Calculated properties

| Compound | System | Functional | Shortest Si-Ni distance from the solute [Å] | Shortest Si-Al distance from the solute [Å] | Voronoi volume of the Si solute [Å³] |
|---|---|---|---|---|---|
| NiAl (CsCl prototype), Σ5 (310)[001] symmetric tilt GB, Si on Al site | energetically preferred site, 0.78 nm² of boundary area per solute atom | DFT-r2SCAN | 2.31 | 2.50 | 12.1 |